Compound	Symmetry	Method	Cell volume per atom [Å³/atom]
MgGaF5	C2/c	r2SCAN meta-GGA	11.8
chalcopyrite magnesium silicon arsenide	-	r2SCAN0	23.1